Calculated properties

When a vacancy of O next to a vacancy of O in alpha-quartz SiO2 [P3221] (charge -1, spin 1/2, about C2 symmetry, nucleus: O with 2 Si at 1.61 to 1.67 Å, 3.61 Å from the atom with the most spin, mean of 2 alike) is calculated with r2SCAN on HSE06 geometries (remark: in a test radical the isotropic part was over 25% off the all-electron value), the isotropic hyperfine parameter a for ¹⁷O is -3.98 MHz and the anisotropic ¹⁷O hyperfine coupling constant b (A∥ = a + 2b) is -0.90 MHz.
We ran HSE06 hybrid DFT on a N interstitial defect (N_i) in c-In2O3 (charge +1, spin 1, about C1 symmetry, nucleus: O with 1 N at 1.25 Å and 2 In at 2.19 to 2.36 Å, part of the defect, 1.25 Å from the atom with the most spin) and found that its isotropic hyperfine parameter a for ¹⁷O is -28.8 MHz, its anisotropic ¹⁷O hyperfine coupling constant b (A∥ = a + 2b) is 29.0 MHz, its CQ(¹⁷O) is -7.04 MHz, its electric field gradient asymmetry parameter is 0.34, its net unpaired spin inside the atomic Voronoi polyhedron is 0.619 electrons and its PAW-sphere s spin population of the atom is 0.010 electrons.
When C on Al's site in α-Al2O3 [R-3c] (charge +3, spin 1, about C1 symmetry, nucleus: O with 3 Al at 1.88 to 2.00 Å, with the most spin, mean of 2 alike) is calculated with PBEsol on HSE06 geometries, the isotropic hyperfine parameter a for ¹⁷O is -12.0 MHz, the anisotropic ¹⁷O hyperfine coupling constant b (A∥ = a + 2b) is -41.9 MHz, the CQ(¹⁷O) is -7.46 MHz and the net unpaired spin inside the atomic Voronoi polyhedron is 0.558 electrons.
We ran DD-PBE0 on HSE06 geometries on a Ru interstitial defect (Ru_i) in monoclinic HfO2 [No. 14] (charge +1, spin 1/2, about Ci symmetry, nucleus: O with 1 Ru at 2.06 Å and 3 Hf at 2.10 to 2.20 Å, 2.06 Å from the atom with the most spin, mean of 2 alike) and found that its isotropic hyperfine parameter a for ¹⁷O is -2.26 MHz, its anisotropic ¹⁷O hyperfine coupling constant b (A∥ = a + 2b) is -2.72 MHz, its CQ(¹⁷O) is -3.16 MHz and its net unpaired spin inside the atomic Voronoi polyhedron is 0.012 electrons.
When Ge on Zr's site in monoclinic ZrO2 [P21/c] (charge +1, spin 1/2, about C1 symmetry, nucleus: O with 4 Zr at 2.15 to 2.29 Å, 2.53 Å from the atom with the most spin) is calculated with r2SCAN on HSE06 geometries (remark: in a test radical the isotropic part was over 25% off the all-electron value), the isotropic hyperfine parameter a for ¹⁷O is -6.54 MHz and the anisotropic ¹⁷O hyperfine coupling constant b (A∥ = a + 2b) is -4.85 MHz.